Calculated properties

Within DD-RSH-CAM with spin-orbit coupling, Na2TeI6 (P-31m) is found to have a calculated band gap of 2.5 eV.
LaPtCd2 (Cmcm) was studied in DFT (r2SCAN), where its magnetic moment equals 0.0 μB per atom.
Within DFT (r2SCAN), K5InSn3 (P2_1/m) is found to have a magnetic moment of 0.0 μB per atom.
Within r²SCAN+U, RbFeF4 (I41/a) is found to have a largest atomic moment of 3.89 μB, a magnetisation of 0.00 T and a lead of parallel spins over the best other order of -2 meV per magnetic atom.
Within hybrid DFT (HSE06), Lu2GeWO8 (I-4) is found to have a volume of 12 Å³ per atom.
NaCo2InS4 (P-3m1) was studied in r²SCAN+rVV10, where its magnetic moment equals 0.0 μB per atom.
Li2SrSb2 (P4/nmm) was studied in r²SCAN+rVV10, where its calculated band gap equals 0.0 eV.
Tl2SnS3 (Cmcm) was studied in DFT (PBE), where its density equals 5.83 g/cm³, its energy above competing phases equals 8 meV/atom and its cohesive energy equals 3.13 eV/atom. In the lab, Tl2SnS3 (monoclinic, C2/m) shows a density of 6.34 g/cm³.
Within DFT (r2SCAN), Na3Mg2Cd4P5 (R-3m) is found to have a calculated band gap of 0.8 eV.
Within r²SCAN+rVV10, ZnMnTe2 (P4/nmm) is found to have a density of 5.55 g/cm³, an energy above competing phases of 72 meV/atom and a cohesive energy of 3.02 eV/atom.
LiEuInS3 (Cmcm) was studied in r²SCAN+rVV10, where its density equals 5.09 g/cm³, its energy above competing phases equals 69 meV/atom, its cohesive energy equals 4.16 eV/atom and its states at Fermi level equals 0.16 per eV per atom.
Within DFT (r2SCAN), Gd2Rh4CdPb (P4/mmm) is found to have a largest atomic moment of 7.04 μB, a magnetisation of 1.11 T, a size of the spin polarisation at Fermi level of 10 % and a lead of parallel spins over the best other order of 1 meV per magnetic atom.
Within DFT (r2SCAN), CsTaCl6 (C2/c) is found to have an electronic permittivity by r2SCAN of 3.32.
Within r²SCAN+U, Sr2NiO3Cl (P4/nmm) is found to have a formation energy of -2.3 eV per atom.
Within r²SCAN+U, CoCrO(PO4) (C2/c) is found to have an energy above competing phases of 11 meV/atom.
Zr2Fe14Co3 (R-3m) was studied in DFT (PBE), where its volume equals 13 Å³ per atom.